When ordered Ba₀.₅Sr₀.₅Mg₆Zn₄ (space group P6̄m2) is calculated with BEEF-vdW, the alloy formation enthalpy from the P6̄m2 parent compounds BaMg₆Zn₄ and SrMg₆Zn₄ is -0.445 meV/atom.